Task: estimate the r2SCAN+rVV10 result for a (101̄1) slab of neodymium trihydroxide (Nd(OH)₃) (P6₃/m, hexagonal).
Answer: surface energy 0.68 J/m2

Task: estimate the r2SCAN+rVV10 result for CdAsP (010) (I2₁2₁2₁, orthorhombic) (remark: may be polar).
Answer: surface energy 0.79 J/m2

Task: estimate the r2SCAN+rVV10 result for Ag₃Ba₆TlTe₁₄ (112̄2) (P6₃/mcm, hexagonal).
Answer: surface energy 0.52 J/m2

Q: What does r2SCAN+rVV10 give for MoWS₄ (112̄8) (P6̄m2, hexagonal)?
A: The surface energy is 1.45 J/m2.